Relaxed structures from a DFT study of an ordered monolayer of the carboxylic acid C12H22O2 (R-COOH → RCOO* + ½ H2, R = undec-10-enyl) on bare Co(0001)

They can include metastable forms, forms that only their symmetry keeps from distorting, and reference structures, such as a clean host or a free molecule. Many lattices were held, and may come from another functional. Learned potentials proposed many of the starting structures, and made any amorphous part.

A slab (24 C, 28 Co, 42 H and 4 O atoms, net moment 45.8 μB), relaxed in rev-vdW-DF2 with the first 14 atoms held:
98
Lattice="-8.6217 -2.1333 0 0 -4.2666 0 0 0 42" pbc="T T F"
Co -6.158 -4.978 1
Co -3.695 -4.978 1
Co -7.39 -2.844 1
Co -4.927 -2.844 1
Co -2.463 -2.844 1
Co 0 -2.844 1
Co -1.232 -0.711 1
Co -7.39 -5.689 3.001
Co -6.158 -3.556 3.001
Co -3.695 -3.555 3.001
Co -1.232 -3.555 3.001
Co -4.927 -1.422 3.001
Co -2.463 -1.422 3.001
Co 0 -1.422 3.001
Co -8.607 -4.961 5.033
Co -6.155 -4.986 4.998
Co -7.414 -2.834 5.033
Co -4.898 -2.85 5.004
Co -3.663 -4.969 5.056
Co -2.474 -2.835 5.061
Co -1.227 -0.731 5.055
Co -6.139 -3.558 6.866
Co -1.211 -3.556 6.914
Co -4.922 -1.428 6.914
Co -7.349 -5.676 6.97
Co -3.724 -3.569 7.04
Co -8.591 -3.542 7.07
Co -2.448 -1.441 7.073
O -6.793 -5.94 8.835
O -3.807 -3.52 9.022
O -8.242 -3.397 9.036
O -2.377 -1.771 9.019
C -7.338 -2.633 9.5
C -2.951 -2.76 9.592
H -6.006 -3.677 10.704
H -1.608 -3.796 10.787
C -6.774 -2.896 10.87
C -2.463 -3.115 10.982
H -6.237 -1.991 11.202
H -3.894 -4.678 11.423
H -2.039 -2.207 11.439
H -8.327 -4.24 11.525
C -3.448 -3.802 11.929
C -7.776 -3.366 11.917
H -8.526 -2.572 12.093
H -4.279 -3.113 12.159
H -6.367 -4.545 13.046
H -1.968 -0.689 13.012
C -2.769 -4.227 13.236
C -7.084 -3.722 13.23
H -6.474 -2.86 13.57
H -2.261 -3.348 13.68
H -4.256 -1.422 13.84
H -0.056 -2.831 13.998
C -3.716 -4.825 14.279
C -8.042 -4.125 14.346
H -4.492 -4.08 14.536
H -0.109 -1.152 14.561
H -2.254 -1.779 15.311
H -6.638 -5.378 15.407
C -7.323 -4.537 15.629
C -3.004 -1.004 15.559
H -2.432 -4.416 15.971
H -6.68 -3.702 15.972
H -4.534 -2.386 16.225
H -0.295 -3.638 16.407
C -3.946 -1.541 16.638
C -8.269 -4.942 16.757
H -4.683 -5.026 16.901
H -0.326 -1.966 16.988
H -2.497 -2.793 17.651
H -6.846 -1.933 17.791
C -3.227 -2.003 17.907
C -7.545 -5.377 18.031
H -2.633 -1.16 18.314
H -6.919 -4.539 18.399
H -4.754 -3.376 18.59
H -0.472 -0.285 18.779
C -4.173 -2.521 18.991
C -8.495 -5.826 19.14
H -4.914 -1.74 19.238
H -0.596 -2.885 19.356
H -2.688 -3.71 20.021
H -7.007 -2.711 20.205
C -3.457 -2.955 20.279
C -7.78 -1.954 20.44
H -2.917 -2.094 20.715
H -7.243 -5.347 20.855
H -4.934 -4.44 20.992
H -0.637 -1.288 21.182
C -4.39 -3.535 21.298
C -0.097 -0.374 21.469
C -4.606 -3.036 22.518
C -0.326 -4.108 22.672
H -4.087 -2.136 22.864
H -8.433 -5.332 22.998
H -5.31 -3.503 23.211
H -1.035 -0.29 23.371

A slab (24 C, 28 Co, 42 H and 4 O atoms, net moment 45.8 μB), relaxed in rev-vdW-DF2 with the first 14 atoms held:
98
Lattice="-8.6217 -2.1333 0 0 -4.2666 0 0 0 42" pbc="T T F"
Co -6.158 -4.978 1
Co -3.695 -4.978 1
Co -7.39 -2.844 1
Co -4.927 -2.844 1
Co -2.463 -2.844 1
Co 0 -2.844 1
Co -1.232 -0.711 1
Co -7.39 -5.689 3.001
Co -6.158 -3.556 3.001
Co -3.695 -3.555 3.001
Co -1.232 -3.555 3.001
Co -4.927 -1.422 3.001
Co -2.463 -1.422 3.001
Co 0 -1.422 3.001
Co -8.611 -4.969 5.01
Co -3.694 -4.998 5.043
Co -7.372 -2.849 5.039
Co -4.948 -2.835 5.043
Co -2.462 -2.828 5.016
Co -1.24 -0.715 5.023
Co -6.138 -4.973 5.054
Co -7.412 -5.68 6.943
Co -3.696 -3.562 6.896
Co -1.247 -3.518 6.913
Co -0.001 -1.385 6.945
Co -6.16 -3.591 7.048
Co -4.904 -1.438 7.043
Co -2.441 -1.412 7.022
O -8.315 -2.318 8.629
O -4.687 -1.429 8.995
O -2.426 -1.386 9.004
O -6.492 -3.556 9.082
C -7.393 -2.756 9.449
C -3.56 -1.393 9.59
H -6.739 -5.546 10.718
C -7.4 -2.161 10.829
H -8.41 -6.04 11.044
C -3.607 -1.312 11.098
H -3.907 -4.539 11.342
H -4.443 -1.947 11.432
H -1.504 -1.015 11.519
H -5.954 -3.56 11.593
H -2.021 -2.703 11.593
C -2.329 -1.67 11.849
C -6.88 -3.067 11.942
H -7.607 -3.876 12.133
H -5.901 -1.479 13.031
C -6.604 -2.306 13.237
C -2.555 -1.541 13.356
H -7.535 -6.085 13.59
H -2.877 -4.77 13.583
H -3.405 -2.188 13.649
H -0.493 -1.245 13.943
H -5.125 -3.696 13.982
H -1.035 -2.929 14.033
C -1.35 -1.884 14.228
C -6.036 -3.183 14.351
H -6.754 -3.989 14.591
H -4.973 -1.605 15.376
C -5.696 -2.405 15.62
C -1.646 -1.706 15.717
H -1.975 -0.662 15.896
H -2.506 -2.345 15.995
H -6.604 -1.883 15.984
H -8.22 -3.531 16.342
H -4.222 -3.795 16.38
H -0.151 -3.074 16.483
C -0.466 -2.021 16.633
C -5.132 -3.274 16.742
H -5.853 -4.075 16.986
H -4.063 -1.697 17.765
C -4.795 -2.489 18.008
C -0.778 -1.789 18.111
H -1.091 -0.734 18.254
H -1.649 -2.407 18.401
H -5.703 -1.959 18.361
H -7.347 -3.637 18.728
H -3.342 -3.891 18.787
H -7.936 -5.293 18.932
C -8.227 -4.229 19.04
C -4.248 -3.358 19.139
H -4.98 -4.147 19.39
H -3.172 -1.777 20.132
C -3.906 -2.561 20.405
C -8.533 -3.931 20.515
H -0.18 -0.725 20.599
H -0.794 -2.373 20.846
H -4.799 -2.024 20.774
H -2.458 -4.018 21.227
H -6.444 -3.677 21.19
C -7.371 -4.219 21.416
C -3.335 -3.413 21.498
C -7.385 -5.073 22.442
H -8.287 -5.631 22.714
C -3.81 -3.496 22.744
H -6.497 -5.239 23.056
H -4.683 -2.916 23.057
H -3.345 -4.141 23.492

A slab (24 C, 28 Co, 42 H and 4 O atoms, net moment 45.8 μB), relaxed in rev-vdW-DF2 with the first 14 atoms held:
98
Lattice="-8.6217 -2.1333 0 0 -4.2666 0 0 0 42" pbc="T T F"
Co -6.158 -4.978 1
Co -3.695 -4.978 1
Co -7.39 -2.844 1
Co -4.927 -2.844 1
Co -2.463 -2.844 1
Co 0 -2.844 1
Co -1.232 -0.711 1
Co -7.39 -5.689 3.001
Co -6.158 -3.556 3.001
Co -3.695 -3.555 3.001
Co -1.232 -3.555 3.001
Co -4.927 -1.422 3.001
Co -2.463 -1.422 3.001
Co 0 -1.422 3.001
Co -6.14 -4.987 5.008
Co -3.704 -4.963 5.049
Co -2.456 -2.86 5.038
Co -7.398 -2.849 5.006
Co -4.894 -2.826 5.041
Co -0.016 -2.83 5.039
Co -1.207 -0.7 5.05
Co -7.382 -5.688 6.902
Co -6.167 -3.547 6.883
Co -2.466 -1.42 6.908
Co -8.58 -3.558 7.028
Co -1.222 -3.557 7.033
Co -3.696 -3.539 7.046
Co -4.959 -1.402 7.031
O -5.45 -5.237 8.929
O -1.217 -3.791 8.966
O -3.95 -3.552 9.009
O -8.46 -3.446 9.006
C -4.876 -4.253 9.529
C -0.637 -0.488 9.569
H -6.088 -2.995 10.649
C -5.408 -3.839 10.882
C -0.971 -0.654 11.032
H -1.951 -4.443 11.175
H -1.077 -1.731 11.246
H -6.033 -4.653 11.282
H -3.678 -2.658 11.413
H -8.179 -5.481 11.534
C -4.355 -3.386 11.897
C -8.572 -2.145 11.986
H -7.71 -2.819 12.117
H -3.735 -4.254 12.188
H -5.558 -1.877 12.879
H -1.403 -3.235 13.187
C -4.978 -2.778 13.155
C -0.581 -3.959 13.341
H -5.713 -3.491 13.579
H -1.056 -0.608 13.749
H -3.221 -1.701 13.828
H -7.691 -4.663 13.933
C -3.966 -2.411 14.242
C -8.222 -5.533 14.369
H -3.397 -3.314 14.535
H -7.445 -2.022 14.585
H -5.182 -5.158 15.194
H -1.029 -2.196 15.455
C -4.615 -1.797 15.485
C -0.276 -2.976 15.672
H -5.367 -2.507 15.884
H -0.839 -3.835 16.088
H -2.886 -0.714 16.212
H -7.342 -3.746 16.309
C -3.629 -1.44 16.599
C -7.922 -4.593 16.729
H -3.055 -2.342 16.884
H -7.182 -5.383 16.959
H -4.903 -4.237 17.555
C -4.306 -5.125 17.841
H -0.719 -1.218 17.792
C -8.604 -4.144 18.021
H -5.032 -1.597 18.235
H -0.566 -2.857 18.437
H -2.634 -3.965 18.578
H -7.064 -2.774 18.678
C -3.33 -4.742 18.954
C -7.628 -3.638 19.082
H -2.703 -1.347 19.214
H -6.876 -4.419 19.295
H -4.702 -3.397 19.949
C -4.025 -4.229 20.225
H -0.482 -0.354 20.167
C -8.312 -3.228 20.395
H -4.665 -5.026 20.646
H -0.201 -1.968 20.842
H -2.435 -2.895 20.994
H -6.832 -1.729 21.069
C -3.061 -3.756 21.271
C -7.357 -2.639 21.39
C -2.912 -4.298 22.483
C -7.102 -3.136 22.603
H -3.514 -0.888 22.801
H -7.601 -4.04 22.965
H -2.181 -3.911 23.196
H -6.384 -2.661 23.276

A slab (12 C, 16 Co, 21 H and 2 O atoms, net moment 26.6 μB), relaxed in rev-vdW-DF2 with the first 8 atoms held:
51
Lattice="-4.9267 0 0 0 -4.2666 0 0 0 42" pbc="T T F"
Co -2.463 -2.844 1
Co 0 -2.844 1
Co -3.695 -0.711 1
Co -1.232 -0.711 1
Co -3.695 -3.555 3.001
Co -1.232 -3.555 3.001
Co -2.463 -1.422 3.001
Co 0 -1.422 3.001
Co -4.911 -2.851 5.016
Co -3.673 -0.696 5.049
Co -1.241 -0.717 5.019
Co -2.479 -2.828 5.056
Co -1.231 -3.561 6.908
Co -4.92 -1.421 6.912
Co -3.725 -3.551 7.032
Co -2.428 -1.423 7.049
O -3.807 -3.354 8.98
O -2.286 -1.681 9.012
C -3.017 -2.556 9.591
C -2.899 -2.711 11.09
H -4.611 -4.01 11.207
H -2.113 -3.476 11.243
H -2.512 -1.77 11.516
H -0.009 -2.347 11.714
C -4.189 -3.16 11.775
C -3.968 -3.568 13.23
H -0.773 -0.589 13.342
H -3.217 -0.114 13.266
H -3.526 -2.723 13.796
C -0.314 -4.036 13.932
H -1.056 -3.214 13.939
H -4.257 -1.075 15.346
C -0.071 -0.252 15.36
H -1.809 -1.536 15.493
H -4.529 -3.702 15.946
H -2.069 -4.165 16.108
C -1.333 -0.724 16.079
H -0.321 -2.04 17.467
C -1.059 -1.216 17.5
H -2.784 -2.513 17.691
H -0.574 -0.403 18.077
C -2.302 -1.687 18.251
H -3.047 -0.871 18.291
H -1.214 -2.954 19.612
C -1.978 -2.155 19.679
H -3.677 -3.539 19.986
H -1.509 -1.329 20.243
C -3.168 -2.67 20.428
C -3.638 -2.157 21.568
H -3.162 -1.292 22.041
H -4.513 -2.577 22.069

A slab (12 C, 16 Co, 21 H and 2 O atoms, net moment 26.8 μB), relaxed in rev-vdW-DF2 with the first 8 atoms held:
51
Lattice="2.4633 4.2666 0 -4.9267 0 0 0 0 42" pbc="T T F"
Co -2.463 1.422 1
Co 0 1.422 1
Co -1.232 3.555 1
Co 1.232 3.555 1
Co -3.695 0.711 3.001
Co -1.232 0.711 3.001
Co -2.463 2.844 3.001
Co 0 2.844 3.001
Co -2.477 1.429 5.04
Co 0.011 1.418 5.02
Co 1.248 3.546 5.029
Co -1.239 3.565 5.053
Co -1.24 0.711 6.908
Co 0.011 2.852 6.922
Co -3.707 0.72 7.037
Co -2.442 2.832 7.051
O -4.052 0.777 8.972
O -2.323 2.911 9.022
C -2.075 4.033 9.58
H 0.096 2.067 11.041
C -2.451 4.184 11.038
H 1.374 4.079 11.074
H -2.057 3.311 11.588
C 0.435 1.233 11.681
H -3.388 1.301 11.698
H -1.235 1.315 13.051
C -0.13 1.389 13.092
H -0.055 3.551 13.125
H 0.201 0.543 13.726
C 0.256 2.704 13.767
H 1.359 2.772 13.84
H -1.464 2.808 15.074
H -2.736 0.765 15.21
C -0.36 2.869 15.155
H -0.06 2.016 15.794
C 0.021 4.175 15.847
H 1.124 4.232 15.938
H -4.177 0.027 17.136
C -3.073 0.058 17.23
H -2.948 2.22 17.355
H -0.339 3.451 17.853
C -2.662 1.336 17.957
H -1.559 1.371 18.043
H 0.545 1.458 19.261
C -3.278 1.44 19.361
H 1.814 3.625 19.681
H -3.027 0.531 19.936
C -2.826 2.655 20.111
C -2.094 2.628 21.228
H -1.788 1.68 21.681
H -1.775 3.542 21.732

A slab (12 C, 16 Co, 21 H and 2 O atoms, net moment 26.9 μB), relaxed in rev-vdW-DF2 with the first 8 atoms held:
51
Lattice="2.4633 4.2666 0 -4.9267 0 0 0 0 42" pbc="T T F"
Co -2.463 1.422 1
Co 0 1.422 1
Co -1.232 3.555 1
Co 1.232 3.555 1
Co -3.695 0.711 3.001
Co -1.232 0.711 3.001
Co -2.463 2.844 3.001
Co 0 2.844 3.001
Co -2.46 1.409 5.03
Co 0.001 1.438 5.049
Co -1.222 3.555 5.031
Co 1.225 3.56 5.035
Co -2.461 2.804 6.915
Co -3.703 0.698 6.974
Co -1.21 0.706 6.991
Co 0.004 2.873 7.034
O -0.039 0.499 8.698
O 0.047 2.724 9.07
C 0.079 1.533 9.488
H -1.663 0.145 10.915
C 0.217 1.214 10.95
H -4.046 0.337 11.032
H 0.682 2.064 11.475
C -1.151 0.876 11.567
H -1.778 1.788 11.58
H 2.079 3.664 12.939
C -1.006 0.313 12.981
H -0.45 3.557 13.015
H -0.442 1.027 13.613
H -2.948 0.902 13.735
C 0.129 4.249 13.656
H 0.909 2.707 14.956
C 0.303 3.63 15.042
H -1.613 2.624 15.104
H -1.569 0.05 15.68
C -1.014 3.303 15.742
H -1.615 4.228 15.841
H -0.241 1.734 17.018
C -0.823 2.671 17.12
H -2.755 1.693 17.236
H -0.202 3.339 17.748
C -2.133 2.375 17.847
H -2.717 3.31 17.947
H -1.357 0.817 19.128
C -1.914 1.769 19.242
H -3.883 0.794 19.509
H -1.27 2.44 19.837
C -3.192 1.509 19.977
C -3.543 2.093 21.126
H 0.433 1.875 21.618
H -2.883 2.812 21.622

A slab (12 C, 20 Co, 21 H and 2 O atoms, net moment 32.9 μB), relaxed in rev-vdW-DF2 with the first 10 atoms held:
55
Lattice="-6.1583 -2.1333 0 0 -4.2666 0 0 0 42" pbc="T T F"
Co -3.695 -4.978 1
Co -4.927 -2.844 1
Co -2.463 -2.844 1
Co 0 -2.844 1
Co -1.232 -0.711 1
Co -4.927 -5.689 3.001
Co -3.695 -3.555 3.001
Co -1.232 -3.555 3.001
Co -2.463 -1.422 3.001
Co 0 -1.422 3.001
Co -3.703 -4.991 5.027
Co -2.459 -2.849 5.003
Co -1.211 -0.724 5.03
Co -6.131 -4.966 5.069
Co -4.944 -2.835 5.054
Co -3.661 -3.555 6.915
Co -1.238 -3.561 6.928
Co -2.452 -1.43 6.929
Co -4.886 -5.689 7.063
Co -0.018 -1.425 7.066
O -4.707 -5.421 9.014
O -0.037 -1.587 9.033
C -5.377 -4.511 9.617
H -3.565 -2.853 10.78
H -2.969 -4.51 10.978
C -5.13 -4.321 11.095
C -3.711 -3.784 11.359
H -5.886 -3.62 11.485
H -5.261 -5.291 11.609
H -1.906 -2.053 12.579
H -1.32 -3.708 12.786
C -3.474 -3.519 12.847
C -2.075 -2.985 13.153
H -4.228 -2.796 13.218
H -3.644 -4.451 13.422
H -0.26 -1.26 14.396
H -5.847 -5.057 14.58
C -1.842 -2.72 14.641
C -0.439 -2.2 14.957
H -2.593 -1.99 15.007
H -2.023 -3.65 15.215
H -4.758 -2.653 16.208
H -4.206 -4.322 16.386
C -0.203 -1.957 16.447
C -4.95 -3.593 16.761
H -0.94 -1.22 16.823
H -0.4 -2.891 17.007
H -3.067 -1.9 18.022
C -4.713 -3.356 18.259
C -3.341 -2.826 18.548
H -5.472 -2.631 18.619
H -4.88 -4.292 18.823
C -2.45 -3.391 19.367
H -1.464 -2.949 19.531
H -2.678 -4.312 19.913

A slab (12 C, 20 Co, 21 H and 2 O atoms, net moment 32.8 μB), relaxed in rev-vdW-DF2 with the first 10 atoms held:
55
Lattice="-6.1583 -2.1333 0 0 -4.2666 0 0 0 42" pbc="T T F"
Co -3.695 -4.978 1
Co -4.927 -2.844 1
Co -2.463 -2.844 1
Co 0 -2.844 1
Co -1.232 -0.711 1
Co -4.927 -5.689 3.001
Co -3.695 -3.555 3.001
Co -1.232 -3.555 3.001
Co -2.463 -1.422 3.001
Co 0 -1.422 3.001
Co -3.706 -4.991 5.028
Co -2.438 -2.857 5.037
Co -4.918 -2.833 5.022
Co -1.233 -0.695 5.031
Co -6.155 -4.999 5.067
Co -3.692 -3.556 6.927
Co -6.155 -3.545 6.911
Co -2.455 -1.41 6.935
Co -4.902 -5.695 7.046
Co -1.251 -3.543 7.087
O -4.997 -5.63 8.994
O -1.087 -3.273 9.055
C -6.093 -5.397 9.611
H -4.406 -3.609 10.837
C -5.993 -5.058 11.084
H -3.845 -5.237 11.185
H -0.65 -2.219 11.323
C -4.619 -4.499 11.46
H -0.052 -3.846 11.661
H -2.891 -2.705 12.65
C -4.484 -4.139 12.937
H -2.335 -4.351 12.966
H -5.248 -3.387 13.219
C -3.093 -3.601 13.27
H -4.693 -5.03 13.561
H -1.305 -1.818 14.451
H -0.745 -3.472 14.725
C -2.896 -3.256 14.744
C -1.497 -2.727 15.055
H -3.65 -2.505 15.053
H -3.094 -4.153 15.364
H -5.832 -3.121 16.244
H -5.283 -4.781 16.5
C -1.278 -2.413 16.534
C -6.03 -4.036 16.837
H -2.02 -1.659 16.865
H -1.482 -3.32 17.134
H -4.164 -2.278 18.051
C -5.804 -3.733 18.325
C -4.435 -3.19 18.601
H -0.409 -0.862 18.647
H -5.974 -4.644 18.927
C -3.541 -3.732 19.433
H -2.557 -3.282 19.585
H -3.766 -4.64 20.001

A slab (12 C, 20 Co, 21 H and 2 O atoms, net moment 32.9 μB), relaxed in rev-vdW-DF2 with the first 10 atoms held:
55
Lattice="-6.1583 -2.1333 0 0 -4.2666 0 0 0 42" pbc="T T F"
Co -3.695 -4.978 1
Co -4.927 -2.844 1
Co -2.463 -2.844 1
Co 0 -2.844 1
Co -1.232 -0.711 1
Co -4.927 -5.689 3.001
Co -3.695 -3.555 3.001
Co -1.232 -3.555 3.001
Co -2.463 -1.422 3.001
Co 0 -1.422 3.001
Co -3.685 -4.99 5.027
Co -4.933 -2.851 5.007
Co -0.016 -2.856 5.038
Co -2.439 -2.836 5.066
Co -1.251 -0.698 5.057
Co -4.943 -5.695 6.935
Co -6.152 -3.558 6.936
Co -3.728 -3.566 6.913
Co -2.498 -1.427 7.034
Co -1.211 -3.562 7.081
O -2.822 -1.756 8.949
O -1.334 -3.452 9.052
C -2.21 -2.689 9.581
H -4.707 -3.144 10.619
C -2.593 -2.917 11.025
H -4.238 -1.51 11.078
H -2.37 -3.969 11.269
C -4.058 -2.574 11.312
H -1.924 -2.301 11.658
H -0.413 -0.885 12.331
H -6.054 -5.678 12.841
C -4.461 -2.869 12.754
H -4.308 -3.944 12.973
C -5.911 -2.49 13.046
H -3.792 -2.324 13.45
H -2.309 -5.061 14.052
C -0.192 -0.668 14.476
H -1.771 -3.458 14.563
H -0.058 -1.749 14.675
C -1.638 -4.539 14.764
H -5.681 -2.283 15.19
H -4.197 -4.957 15.779
C -2.077 -4.848 16.194
H -3.649 -3.36 16.297
H -1.954 -1.665 16.389
C -3.519 -4.443 16.488
H -1.397 -4.342 16.906
H -6.113 -4.844 17.49
C -3.952 -4.765 17.925
H -3.81 -1.584 18.094
C -5.384 -4.41 18.189
H -3.294 -4.243 18.645
C -5.824 -3.622 19.173
H -0.727 -1.265 19.3
H -5.136 -3.164 19.891
